Computed values

Formula & Case & Functional & Remark & Result \\
\hline
antiparallel bilayer of boron phosphide on MoS2 midway between AbA Ba and AbA Cb stacking & registry given bottom first, anions in caps, strained to a shared lattice constant a & rev-vdW-DF2 & not checked against measurements & electrostatic potential offset between vacuum plateaus (top minus bottom) 224.0 mV \\
a stack of MoSe2, MoSe2 and WSe2 (bottom to top) in AbA BcB AbA stacking & sites lettered from the bottom, anions in capitals, strained to a common lattice & HSE06-D3(BJ) on r²SCAN+rVV10 geometries & not checked against measurements & electrostatic potential offset between vacuum plateaus (top minus bottom) 26.8 mV; P_2D (out of plane, positive upward) 0.237 pC/m \\
α-In$_{2}$Se$_{3}$ homobilayer in the AbBcA BaCcB configuration with both tetrahedrally coordinated sides at the outer surfaces & layers pressed together at 1 GPa, registry given from bottom to top, anions as capital letters & rev-vdW-DF2 & not checked against measurements; a layer's own planes slip at some shifts, so it may keep its form only by symmetry & electrostatic potential offset between vacuum plateaus (top minus bottom) 41.7 mV; interlayer shear mode (SM) frequency for rigid layers 15.6 cm⁻¹; ω$_{LBM}$ (rigid layers) 27.0 cm⁻¹; interlayer electrostatic potential difference (top minus bottom, averaged over each layer's atoms) 42.2 mV \\
bilayer of H-WSTe (S-W-Te from the bottom) on WSe2 in AbA BcB stacking & registry given bottom first, anions in caps, strained to a shared lattice constant a & rev-vdW-DF2 in Quantum ESPRESSO on VASP's geometries & not checked against measurements; a Janus layer's step is sensitive to this code's pseudopotentials & electrostatic potential offset between vacuum plateaus (top minus bottom) 1237.3 mV \\
bilayer of α-In2Se3-type Ga2S3 (fourfold side down) midway between AbBcA BcCaB and AbBcA CaAbC stacking & stacking order: bottom → top, anions: uppercase & optB86b-vdW & not checked against measurements & electrostatic potential offset between vacuum plateaus (top minus bottom) -2792.6 mV \\
two-layer heterostack of H-MoSTe atop MoSe$_{2}$ with an AbA CbC stacking sequence and Te below and S above the upper layer's Mo plane & registry given bottom first, anions in caps, strained to a shared lattice constant a & rev-vdW-DF2 & not checked against measurements & electrostatic potential offset between vacuum plateaus (top minus bottom) -1281.6 mV; interlayer shear mode (SM) frequency for rigid layers 9.3 cm⁻¹; ω$_{LBM}$ (rigid layers) 26.6 cm⁻¹ \\
a parallel bilayer of HfSe2 on GaSe midway between AbbA BcA and AbbA CaB stacking & sites lettered from the bottom, anions in capitals, strained to a common lattice & optB86b-vdW & not checked against measurements & electrostatic potential offset between vacuum plateaus (top minus bottom) -34.5 mV \\
bilayer van der Waals heterostructure of PtS$_{2}$ on GaS in the antiparallel AbbA CbA configuration & registry given bottom first, anions in caps, strained to a shared lattice constant a & rev-vdW-DF2 & not checked against measurements & electrostatic potential offset between vacuum plateaus (top minus bottom) -223.9 mV; interlayer shear mode (SM) frequency for rigid layers 19.9 cm⁻¹; ω$_{LBM}$ (rigid layers) 27.7 cm⁻¹ \\
a bilayer of H-MoSTe (Te-Mo-S from the bottom) on WSe2 in AbA BaB stacking & sites lettered from the bottom, anions in capitals, strained to a common lattice & HSE06-D3(BJ) on r²SCAN+rVV10 geometries & not checked against measurements & electrostatic potential offset between vacuum plateaus (top minus bottom) -1542.5 mV \\
parallel bilayer of GaS on H-MoTe2 midway between AbA BccB and AbA CaaC stacking & registry given bottom first, anions in caps, strained to a shared lattice constant a & optB86b-vdW & not checked against measurements & electrostatic potential offset between vacuum plateaus (top minus bottom) 7.1 mV \\
2L InSe in the parallel AbbA BccB structure & +1% equibiaxial strain, bottom-up stacking notation, uppercase anions & HSE06-D3(BJ) on r²SCAN+rVV10 geometries & not checked against measurements & electrostatic potential offset between vacuum plateaus (top minus bottom) 5.3 mV \\
a parallel bilayer of PtSe2 on SnS2 in AbC BcA stacking & sites lettered from the bottom, anions in capitals, strained to a common lattice & optB86b-vdW & not checked against measurements & electrostatic potential offset between vacuum plateaus (top minus bottom) 80.0 mV; interlayer shear mode (SM) frequency for rigid layers 18.4 cm⁻¹; ω$_{LBM}$ (rigid layers) 31.1 cm⁻¹ \\
anti-aligned HfSe$_{2}$-on-ZrSe$_{2}$ bilayer in the AbC AcB registry & registry given bottom first, anions in caps, strained to a shared lattice constant a & rev-vdW-DF2 & not checked against measurements & electrostatic potential offset between vacuum plateaus (top minus bottom) 120.8 mV; interlayer shear mode (SM) frequency for rigid layers 13.1 cm⁻¹; ω$_{LBM}$ (rigid layers) 29.9 cm⁻¹ \\
parallel bilayer of SnS2 on H-MoTe2 in AbA BcA stacking & registry given bottom first, anions in caps, strained to a shared lattice constant a & HSE06-D3(BJ) on r²SCAN+rVV10 geometries & not checked against measurements & electrostatic potential offset between vacuum plateaus (top minus bottom) -112.5 mV \\
a 5-layer stack of H-MoTe2 in AbA CaC AbA CaC AbA stacking & sites lettered from the bottom, anions in capitals & HSE06-D3(BJ) on r²SCAN+rVV10 geometries & not checked against measurements & electrostatic potential offset between vacuum plateaus (top minus bottom) 0.0 mV; P_2D (out of plane, positive upward) 0.000 pC/m \\
4-layer stack of BN in Ab Bc Cb Ac stacking & stacking order: bottom → top, anions: uppercase & HSE06-D3(BJ) on r²SCAN+rVV10 geometries & not checked against measurements & electrostatic potential offset between vacuum plateaus (top minus bottom) 0.0 mV; P_2D (out of plane, positive upward) 0.000 pC/m \\
an antiparallel bilayer of WS2 on MoS2 midway between AbA BaB and AbA CbC stacking & sites lettered from the bottom, anions in capitals, strained to a common lattice & optB86b-vdW & not checked against measurements & electrostatic potential offset between vacuum plateaus (top minus bottom) 29.9 mV \\
bilayer of WSSe (S-W-Se from the bottom) on WSe2 in AbA AbA stacking & registry given bottom first, anions in caps, strained to a shared lattice constant a & optB86b-vdW & not checked against measurements & electrostatic potential offset between vacuum plateaus (top minus bottom) 670.4 mV \\
bilayer of WSSe (S-W-Se from the bottom) on MoSSe (Se-Mo-S from the bottom) in AbA AcA stacking & registry given bottom first, anions in caps, strained to a shared lattice constant a & HSE06-D3(BJ) on r²SCAN+rVV10 geometries & not checked against measurements & electrostatic potential offset between vacuum plateaus (top minus bottom) -25.7 mV \\
a 5-layer stack of WSe2 in AbA CaC AbA BcB CbC stacking & sites lettered from the bottom, anions in capitals & HSE06-D3(BJ) on r²SCAN+rVV10 geometries & not checked against measurements & electrostatic potential offset between vacuum plateaus (top minus bottom) -46.7 mV; P_2D (out of plane, positive upward) -0.413 pC/m \\
parallel bilayer of boron phosphide on WS2 in AbA Bc stacking & registry given bottom first, anions in caps, strained to a shared lattice constant a & HSE06-D3(BJ) on r²SCAN+rVV10 geometries & not checked against measurements & electrostatic potential offset between vacuum plateaus (top minus bottom) 132.6 mV \\
a stack of α-In2Se3-type In2S3 (fourfold side down), α-In2Se3-type In2S3 (fourfold side down) and α-In2Se3-type In2S3 (fourfold side up) (bottom to top) in AbBcA BcCaB CbAaC stacking & sites lettered from the bottom, anions in capitals & HSE06-D3(BJ) on r²SCAN+rVV10 geometries & not checked against measurements & electrostatic potential offset between vacuum plateaus (top minus bottom) -1698.4 mV; P_2D (out of plane, positive upward) -15.038 pC/m \\
rhombohedral-stacked WS$_{2}$ bilayer in the AbA BcB configuration & layers pressed together at 0.5 GPa, registry given from bottom to top, anions as capital letters & optB86b-vdW & not checked against measurements & electrostatic potential offset between vacuum plateaus (top minus bottom) -65.4 mV; interlayer shear mode (SM) frequency for rigid layers 18.8 cm⁻¹; ω$_{LBM}$ (rigid layers) 32.0 cm⁻¹; E$_{VB}$(K) − E_(VB−1)(K) 74 meV; interlayer electrostatic potential difference (top minus bottom, averaged over each layer's atoms) -64.3 mV \\
bilayer of GaSe-type Ga2SSe (Se-Ga-Ga-S from the bottom) on H-MoTe2 in AbA AccA stacking & registry given bottom first, anions in caps, strained to a shared lattice constant a & HSE06-D3(BJ) on r²SCAN+rVV10 geometries & not checked against measurements & electrostatic potential offset between vacuum plateaus (top minus bottom) -200.7 mV \\